Simulation summary

InGaSe2 [R3m] was studied in PBE+D3(BJ), where its lowest Γ-point phonon frequency excluding acoustic modes (imaginary reported as negative) equals 45.99 cm^-1. Within Stillinger-Weber (force field), orthorhombic Zn5SeTe4 [#44] is found to have a lowest Γ-point phonon frequency excluding acoustic modes (imaginary reported as negative) of 51.83 cm^-1. LiAuSn2 [P-3m1] was studied in LDA, where its lowest Γ-point phonon frequency excluding acoustic modes (imaginary reported as negative) equals 105.8 cm^-1. rhombohedral Al5P2As3 [#160] was studied in PBEsol, where its lowest Γ-point phonon frequency excluding acoustic modes (imaginary reported as negative) equals 53.50 cm^-1. Hg4ZnSe5 [R3m] was studied in PET-OMat-S (machine-learned potential), where its lowest Γ-point phonon frequency excluding acoustic modes (imaginary reported as negative) equals 19.31 cm^-1. trigonal SrCdAlSi2 (strontium cadmium aluminum silicide) [#156] was studied in PET-OMat-S (machine-learned potential), where its lowest Γ-point phonon frequency excluding acoustic modes (imaginary reported as negative) equals 63.04 cm^-1. monoclinic YSc2AlN4 (yttrium scandium aluminum nitride) [#8] was studied in PBEsol, where its lowest Γ-point phonon frequency excluding acoustic modes (imaginary reported as negative) equals 178.6 cm^-1. Within PET-OMAD-S (machine-learned potential), orthorhombic Ga3Al2AsSb4 [#44] is found to have a lowest Γ-point phonon frequency excluding acoustic modes (imaginary reported as negative) of 45.13 cm^-1. rhombohedral K4SeTe [#166] was studied in MACE-MPA-0 (machine-learned potential), where its lowest Γ-point phonon frequency excluding acoustic modes (imaginary reported as negative) equals 44.50 cm^-1. trigonal Pb3S2Se [#164] was studied in SevenNet-0 (machine-learned potential), where its lowest Γ-point phonon frequency excluding acoustic modes (imaginary reported as negative) equals 32.64 cm^-1. Sn2GeSeTe2 [P3m1] was studied in PET-MAD-S 1.6 (machine-learned potential), where its lowest Γ-point phonon frequency excluding acoustic modes (imaginary reported as negative) equals 43.83 cm^-1. orthorhombic Ag2CuSn intermetallic [#59] was studied in PET-OMat-S (machine-learned potential), where its lowest Γ-point phonon frequency excluding acoustic modes (imaginary reported as negative) equals 16.98 cm^-1. Within PBEsol, hexagonal ZrWC2 (zirconium tungsten carbide) [#187] is found to have a lowest Γ-point phonon frequency excluding acoustic modes (imaginary reported as negative) of 140.0 cm^-1. Fe2CoNi [P4/mmm] was studied in EAM (force field), where its lowest Γ-point phonon frequency excluding acoustic modes (imaginary reported as negative) equals 139.5 cm^-1. monoclinic Li4Cl3Br [#12] was studied in PBEsol, where its lowest Γ-point phonon frequency excluding acoustic modes (imaginary reported as negative) equals 93.17 cm^-1, its mean clamped-ion dielectric constant equals 3.206 and its orientationally averaged refractive index in the long-wavelength limit equals 1.790. Within PET-OMat-S (machine-learned potential), In2Al3As4Sb [R3m] is found to have a lowest Γ-point phonon frequency excluding acoustic modes (imaginary reported as negative) of 33.01 cm^-1.